r²SCAN on r²SCAN+rVV10 geometries run on bare Ta(110), surface Ta atom (bonded to H and 10 Ta, and to P of the adsorbate; 0.1 Å above the adsorbate-free surface's top heavy atom; Ta-Ta 2.78 to 3.55 Å, Ta-adsorbate P 2.43 Å; one of 2 alike) beside reacted PH3 (split into P (on Ta) and 3 × H (on Ta)), coverage 0.81 per nm² (remark: other products may be lower) finished: Ta Bader charge (ground state) = 0.38 e, Bader charge on Ta in the core-hole state, including the charge of the hole = -0.37 e